DFT results

PET-OMat-S (machine-learned potential) run on Ir2CoNi5Si8 [Pm], +3% biaxial strain in the (001) plane finished: strain energy = 18.17 meV/atom, mean biaxial stress (tension positive) = 7.197 GPa